DFT results

compound & symmetry & case & theory & result & experiment \\
\hline
thorium oxytelluride & P4/nmm, no. 129 & - & r2SCAN+rVV10 & theoretical density 9.58 g cm⁻³; energy relative to the most stable decomposition products -97 meV per atom; atomization energy per atom 6.86 eV atom⁻¹ & density = 9.72 g/cm³ (PbFCl type, X-ray density, X-ray diffraction) \\
LaPtI & P-3m1, no. 164 & - & r2SCAN+rVV10 & theoretical density 7.88 g cm⁻³; energy relative to the most stable decomposition products -3 meV per atom; atomization energy per atom 5.38 eV atom⁻¹ & - \\
ordered W0.5Mo0.5Cl3 & P-31c, no. 163 & - & r2SCAN+U+rVV10 & theoretical density 4.24 g cm⁻³; energy relative to the most stable decomposition products 0 meV per atom & - \\
RbBi2CuTeSe3 & Cmcm & - & r2SCAN+rVV10 & theoretical density 6.62 g cm⁻³; energy relative to the most stable decomposition products 49 meV per atom; atomization energy per atom 3.13 eV atom⁻¹ & - \\
Cs2NaAcI6 & C2/m & - & r2SCAN+rVV10 & theoretical density 4.45 g cm⁻³; energy relative to the most stable decomposition products 63 meV per atom; atomization energy per atom 3.24 eV atom⁻¹ & - \\
clinopyroxene NaGe2VO6 & - & - & r2SCAN & theoretical density 4.53 g cm⁻³; energy relative to the most stable decomposition products -3 meV per atom; atomization energy per atom 5.15 eV atom⁻¹ & - \\
Li2CoI2Cl2 & Cmmm, no. 65 & - & r2SCAN+rVV10 & theoretical density 3.99 g cm⁻³; energy relative to the most stable decomposition products 87 meV per atom; atomization energy per atom 3.20 eV atom⁻¹ & - \\
Cs2MgTiS4 & Fddd, no. 70 & - & PBE & theoretical density 2.82 g cm⁻³; energy relative to the most stable decomposition products -6 meV per atom; atomization energy per atom 3.98 eV atom⁻¹ & - \\
MgAgGe & F-43m, no. 216 & no spin & PBE & theoretical density 5.47 g cm⁻³; atomization energy per atom 2.65 eV atom⁻¹; density of states at the Fermi energy 0.37 per eV per atom & - \\
TmAgF4 & P2_1/m, no. 11 & - & r2SCAN & theoretical density 7.78 g cm⁻³; energy relative to the most stable decomposition products 4 meV per atom & - \\
LiCrAs & P4/nmm, no. 129 & - & PBE & theoretical density 4.79 g cm⁻³; energy relative to the most stable decomposition products -6 meV per atom; atomization energy per atom 3.32 eV atom⁻¹; density of states at the Fermi energy 0.47 per eV per atom & - \\
Na2CoO3 & Cmcm & - & r2SCAN & theoretical density 2.70 g cm⁻³; energy relative to the most stable decomposition products 72 meV per atom; atomization energy per atom 3.97 eV atom⁻¹ & - \\
alpha-cadmium chromate & - & - & r2SCAN & theoretical density 4.41 g cm⁻³; energy relative to the most stable decomposition products -109 meV per atom; atomization energy per atom 4.36 eV atom⁻¹ & density = 4.5 g/cm³ (orthorhombic, 298 K) \\
Tl3PS6 & P1, no. 1 & - & r2SCAN & theoretical density 4.62 g cm⁻³; energy relative to the most stable decomposition products 71 meV per atom; atomization energy per atom 3.08 eV atom⁻¹ & - \\
Sr3Mo2O5I2 & I4/mmm, no. 139 & - & r2SCAN & theoretical density 5.52 g cm⁻³; energy relative to the most stable decomposition products 155 meV per atom; atomization energy per atom 5.02 eV atom⁻¹ & - \\
sodium heptafluoroniobate & C2, no. 5 & - & PBE & theoretical density 2.50 g cm⁻³; energy relative to the most stable decomposition products 4 meV per atom; atomization energy per atom 4.78 eV atom⁻¹ & - \\
SnVF6 & R-3, no. 148 & - & r2SCAN+U & theoretical density 4.28 g cm⁻³ & - \\
Pb3EuSe4 & Cmmm & - & r2SCAN+rVV10 & theoretical density 7.81 g cm⁻³; energy relative to the most stable decomposition products 8 meV per atom; atomization energy per atom 3.90 eV atom⁻¹; density of states at the Fermi energy 0.12 per eV per atom & - \\
tungsten diboride & Pmmn, no. 59 & - & PBE & theoretical density 11.84 g cm⁻³; energy relative to the most stable decomposition products 10 meV per atom; atomization energy per atom 7.32 eV atom⁻¹; density of states at the Fermi energy 0.15 per eV per atom & WB2 (hexagonal): density = 12.75 g/cm³ \\
NbHSe2 & P6_3/mmc, no. 194 & - & PBE & theoretical density 5.31 g cm⁻³; atomization energy per atom 4.40 eV atom⁻¹ & - \\
EuVO2N & P4/mmm, no. 123 & - & r2SCAN & theoretical density 7.41 g cm⁻³; energy relative to the most stable decomposition products 107 meV per atom; atomization energy per atom 5.82 eV atom⁻¹; density of states at the Fermi energy 0.83 per eV per atom & - \\
Mg5As2Te2 & P-3m1, no. 164 & - & r2SCAN+rVV10 & theoretical density 4.18 g cm⁻³; energy relative to the most stable decomposition products 22 meV per atom; atomization energy per atom 3.11 eV atom⁻¹ & - \\
ordered Hg0.8Cd0.2S & P3_221, no. 154 & - & r2SCAN & theoretical density 7.29 g cm⁻³; energy relative to the most stable decomposition products 19 meV per atom; atomization energy per atom 2.10 eV atom⁻¹ & - \\
ZnPdO3 & R3c, no. 161 & - & vdW-DF-cx & theoretical density 6.99 g cm⁻³; energy relative to the most stable decomposition products 50 meV per atom & - \\